Compound & Symmetry & Method & Result \\
\hline
Sc₅Mg₂Fe₂ & #64 & r2SCAN & (ρλ)_max (worst transport axis) 26.6 ×10⁻¹⁶ Ω m²; spin polarization of the current 22 % \\
CsKGeSe₂S & #12 & r²SCAN+rVV10 & m*_DOS (electrons) 1.2 m₀; effective density of states in the conduction band at 300 K 3.2e+19 cm^-3; CB1–CB2 separation 0.66 eV; hole mass 2.2 m₀; m_h* (DOS) 3.5 m₀; effective density of states for holes at T = 300 K 1.7e+20 cm^-3 \\